GaAs [F-43m], C on Ga's site at the Ga core of the 30° Shockley partial, Burgers vector 1/6⟨112⟩, line along ⟨110⟩, glide plane (111), core structure: glide set, with its core atoms paired along the line, one defect per 16.0 Å of line | HSE06 on r²SCAN geometries (remark: not checked against measurements; includes the potential of a charged line, which depends on the cell) | transition level above the bulk valence band (+1/0, at the core): 1.08 eV